Calculated properties

low-density a-InGaZnO₄ model with ρ = 5.24 g·cm⁻³, O atom (bonded to 3 In and 1 Zn; 3.64 Å from the defect) at an O vacancy with one H 2.8 Å away (charge -1; as H on metal; the missing O was bonded to 2 Ga and 2 Zn; the metals nearest to the vacant site are Ga at 1.5 Å, Ga at 1.6 Å, Zn at 2.5 Å, Zn at 2.8 Å and Ga at 3.6 Å) by HSE06 on r²SCAN geometries (remark: such values missed their lab check; a learned potential made the glass; metals trap two of the electrons, and in HSE06 such forms are almost never as stable as charge +1; the sign means little, as η is near 1) -> ¹⁷O C_Q 2.54 MHz
amorphous InGaZnO_x (In/Ga/Zn molar ratio 4/1/1), O atom (bonded to 3 In and 1 Zn; 3.55 Å from the defect) at an O vacancy (charge +2; the missing O was bonded to 2 In and 1 Ga; nearest metals In at 2.0 Å, Ga at 2.1 Å, In at 2.7 Å, Zn at 3.1 Å and Ga at 3.1 Å) by HSE06 on r²SCAN geometries (remark: such values missed their lab check; a learned potential made the glass) -> ¹⁷O C_Q -3.14 MHz
amorphous InGaZnO_x (In/Ga/Zn molar ratio 2/3/1), O atom (bonded to 2 In and 1 Ga; 3.39 Å from the defect) at an O vacancy with one H 5.5 Å away (charge +1; as H on metal; the missing O was bonded to 1 In and 2 Ga; the metals nearest to the vacant site are Ga at 1.8 Å, Ga at 2.1 Å, In at 2.3 Å, Ga at 2.8 Å and Ga at 3.3 Å) by LAK on r²SCAN geometries (remark: such values missed their lab check; a learned potential made the glass) -> ¹⁷O C_Q 4.41 MHz
amorphous In-Ga oxide (In:Ga = 1:5), O atom (bonded to 1 In and 2 Ga; 3.43 Å from the defect) at an O vacancy holding one H (charge -1; as H on metal; the missing O was bonded to 1 In and 2 Ga; nearest metals Ga at 1.6 Å, Ga at 2.0 Å, In at 2.2 Å, Ga at 3.3 Å and Ga at 3.3 Å) by HSE06 on r²SCAN geometries (remark: such values missed their lab check; a learned potential made the glass; metals trap two of the electrons, and in HSE06 such forms are almost never as stable as charge +1) -> ¹⁷O C_Q 3.51 MHz
a-In-Ga-O (cation ratio In:Ga = 1:1), O atom (bonded to 2 In and 1 Ga; 3.73 Å from the defect) at an O vacancy holding two H (charge +2; as one H on metal and a hydroxyl; the missing O was bonded to 2 In and 1 Ga; nearest metals Ga at 1.8 Å, In at 2.3 Å, In at 2.9 Å, In at 3.7 Å and Ga at 3.7 Å) by HSE06 on r²SCAN geometries (remark: such values missed their lab check; a learned potential made the glass) -> ¹⁷O C_Q 5.03 MHz
a-In-Zn-O (cation ratio In:Zn = 1:5), O atom (bonded to 2 In and 2 Zn; 3.31 Å from the defect) at interstitial H (charge -1; as a hydroxyl; nearest metals Zn at 2.4 Å, Zn at 2.5 Å, Zn at 2.7 Å, Zn at 2.8 Å and In at 2.8 Å) by LAK on r²SCAN geometries (remark: such values missed their lab check; a learned potential made the glass; it may ionize in a larger cell; metals trap two of the electrons, and in HSE06 such forms are almost never as stable as charge +1; includes a lasting rearrangement of the glass) -> ¹⁷O C_Q 1.56 MHz
a-Ga-Zn-O (cation ratio Ga:Zn = 2:1), O atom (bonded to 3 Ga and 1 Zn at 1.88 to 2.14 Å), defect-free, melt-quenched sample 4 by LAK on r²SCAN geometries (remark: such values missed their lab check; a learned potential made the glass) -> ¹⁷O C_Q 2.45 MHz
amorphous In-Zn oxide (In:Zn = 5:1), O atom (bonded to 4 In and 1 Zn; 3.44 Å from the defect) at an O vacancy holding one H (charge +1; as H on metal; the missing O was bonded to 2 In and 1 Zn; nearest metals Zn at 1.9 Å, In at 2.2 Å, In at 2.5 Å, Zn at 3.2 Å and In at 3.2 Å) by LAK on r²SCAN geometries (remark: such values missed their lab check; a learned potential made the glass) -> ¹⁷O C_Q -2.30 MHz
amorphous In-Ga-Zn oxide (In:Ga:Zn = 1:4:1), O atom (bonded to 3 Ga; 3.42 Å from the defect) at interstitial H (charge -1; as H on metal; nearest metals Ga at 1.6 Å, Ga at 1.6 Å, Ga at 2.5 Å, Ga at 3.1 Å and Ga at 3.3 Å) by r²SCAN (remark: such values missed their lab check; a learned potential made the glass; usually not the lowest form at this charge; includes a lasting rearrangement of the glass) -> ¹⁷O C_Q 3.43 MHz, asymmetry η_Q of the quadrupole coupling tensor 0.62
a-Ga-Zn-O (cation ratio Ga:Zn = 1:1), O atom (bonded to 1 Ga and 2 Zn; 3.06 Å from the defect) at interstitial H (charge -1; as H on metal; nearest metals Zn at 1.7 Å, Zn at 1.7 Å, Zn at 3.2 Å, Ga at 3.3 Å and Ga at 3.3 Å) by HSE06 on r²SCAN geometries (remark: such values missed their lab check; a learned potential made the glass; usually not the lowest form at this charge) -> ¹⁷O C_Q 5.15 MHz
amorphous InGaZnO_x (In/Ga/Zn molar ratio 3/2/1), O atom (bonded to 2 In and 1 Zn; to 3 In and 1 Zn without the defect; 3.96 Å from the defect) at an O vacancy holding one H (charge -1; as H on metal; the missing O was bonded to 2 In and 1 Ga; nearest metals Ga at 1.9 Å, In at 2.3 Å, In at 2.3 Å, In at 3.3 Å and In at 3.5 Å) by HSE06 on r²SCAN geometries (remark: such values missed their lab check; a learned potential made the glass; it may ionize in a larger cell; metals trap two of the electrons, and in HSE06 such forms are almost never as stable as charge +1) -> ¹⁷O C_Q 5.01 MHz
a-In-Ga-O (cation ratio In:Ga = 2:1), O atom (bonded to 4 In at 2.08 to 2.22 Å), defect-free, melt-quenched sample 6 by LAK on r²SCAN geometries (remark: such values missed their lab check; a learned potential made the glass; the sign means little, as η is near 1) -> ¹⁷O C_Q -1.67 MHz
amorphous In-Ga oxide (In:Ga = 1:2), O atom (bonded to 2 In and 1 Ga; 3.10 Å from the defect) at an O vacancy (charge 0; the missing O was bonded to 1 In and 2 Ga; nearest metals Ga at 1.5 Å, In at 1.5 Å, Ga at 2.5 Å, Ga at 3.3 Å and In at 3.4 Å) by LAK on r²SCAN geometries (remark: such values missed their lab check; a learned potential made the glass) -> ¹⁷O C_Q 4.82 MHz
amorphous In-Ga-Zn oxide (In:Ga:Zn = 1:2:1), O atom (bonded to 2 In and 1 Ga at 1.86 to 2.19 Å), defect-free, quenched sample 8 by r²SCAN with semicore states (remark: such values missed their lab check; a learned potential made the glass; the sign means little, as η is near 1) -> ¹⁷O C_Q -4.53 MHz
amorphous Ga-Zn oxide (Ga:Zn = 1:2), O atom (bonded to 1 Ga and 2 Zn at 1.81 to 1.95 Å), defect-free, quenched sample 5 by r²SCAN with semicore states (remark: such values missed their lab check; a learned potential made the glass) -> ¹⁷O C_Q 4.36 MHz
a-In-Zn-O (cation ratio In:Zn = 1:2), O atom (bonded to 3 In and 1 Zn; 3.20 Å from the defect) at interstitial H (charge -1; as a hydroxyl; nearest metals In at 2.4 Å, Zn at 2.5 Å, Zn at 2.5 Å, In at 2.6 Å and Zn at 3.4 Å) by r²SCAN (remark: such values missed their lab check; a learned potential made the glass; it may ionize in a larger cell; metals trap two of the electrons, and in HSE06 such forms are almost never as stable as charge +1) -> ¹⁷O C_Q 3.13 MHz, asymmetry η_Q of the quadrupole coupling tensor 0.39
amorphous In₂O₃, O atom (bonded to 3 In; 3.76 Å from the defect) at interstitial H (charge -1; as H on metal; nearest metals In at 1.9 Å, In at 2.1 Å, In at 2.9 Å, In at 3.3 Å and In at 3.4 Å) by LAK on r²SCAN geometries (remark: such values missed their lab check; a learned potential made the glass; usually not the lowest form at this charge) -> ¹⁷O C_Q 4.37 MHz
amorphous Ga-Zn oxide (Ga:Zn = 1:5), O atom (bonded to 1 Ga and 3 Zn at 1.83 to 2.14 Å), defect-free, quenched sample 7 by LAK on r²SCAN geometries (remark: such values missed their lab check; a learned potential made the glass) -> ¹⁷O C_Q 2.30 MHz
amorphous InGaZnO_x (In/Ga/Zn molar ratio 2/1/3), O atom (bonded to 3 In and 1 Zn at 2.01 to 2.27 Å), defect-free, melt-quenched sample 6 by LAK on r²SCAN geometries (remark: such values missed their lab check; a learned potential made the glass) -> ¹⁷O C_Q 2.44 MHz
a-In-Zn-O (cation ratio In:Zn = 2:1), O atom (bonded to 3 In and 1 Zn; 2.66 Å from the defect) at an O vacancy holding one H (charge +1; as H on metal; the missing O was bonded to 3 In; nearest metals In at 2.1 Å, In at 2.2 Å, In at 2.5 Å, Zn at 3.1 Å and Zn at 3.1 Å) by LAK on r²SCAN geometries (remark: such values missed their lab check; a learned potential made the glass) -> ¹⁷O C_Q 1.13 MHz
amorphous InGaZnO_x (In/Ga/Zn molar ratio 10/1/1), O atom (bonded to 4 In; 2.75 Å from the defect) at an O vacancy (charge +2; the missing O was bonded to 4 In; nearest metals In at 2.2 Å, In at 2.4 Å, In at 2.7 Å, In at 2.8 Å and In at 3.5 Å) by r²SCAN (remark: such values missed their lab check; a learned potential made the glass) -> ¹⁷O C_Q -1.09 MHz, asymmetry η_Q of the quadrupole coupling tensor 0.55
a-Ga-Zn-O (cation ratio Ga:Zn = 5:1), O atom (bonded to 2 Ga and 1 Zn; 2.76 Å from the defect) at an O vacancy holding two H (charge 0; as two H on metals; the missing O was bonded to 3 Ga; nearest metals Ga at 1.7 Å, Ga at 1.9 Å, Ga at 2.0 Å, Ga at 3.2 Å and Zn at 3.2 Å) by LAK on r²SCAN geometries (remark: such values missed their lab check; a learned potential made the glass; includes a lasting rearrangement of the glass) -> ¹⁷O C_Q 5.11 MHz
amorphous InGaZnO_x (In/Ga/Zn molar ratio 1/3/6), O atom (bonded to 1 In and 2 Ga; 3.49 Å from the defect) at an O vacancy with one H 2.4 Å away (charge -1; as H on metal; the missing O was bonded to 2 In, 1 Ga and 1 Zn; the metals nearest to the vacant site are In at 1.7 Å, Ga at 1.9 Å, Zn at 2.3 Å, In at 2.6 Å and Zn at 3.4 Å) by HSE06 on r²SCAN geometries (remark: such values missed their lab check; a learned potential made the glass; it may ionize in a larger cell; metals trap two of the electrons, and in HSE06 such forms are almost never as stable as charge +1) -> ¹⁷O C_Q 4.61 MHz
a-In-Zn-O (cation ratio In:Zn = 1:3), O atom (neighbours Zn at 1.90 Å (which has 3 O), Zn at 1.95 Å (4 O), Zn at 2.02 Å (4 O), Zn at 2.16 Å (5 O); 2.62 Å from the defect) at an O vacancy holding one H (charge -1; as H on metal; the missing O was bonded to 2 In and 1 Zn; nearest metals Zn at 1.9 Å, In at 2.1 Å, In at 2.2 Å, Zn at 2.6 Å and Zn at 2.9 Å) by r²SCAN (remark: such values missed their lab check; a learned potential made the glass; it may ionize in a larger cell; metals trap two of the electrons, and in HSE06 such forms are almost never as stable as charge +1) -> ¹⁷O C_Q 2.72 MHz, asymmetry η_Q of the quadrupole coupling tensor 0.38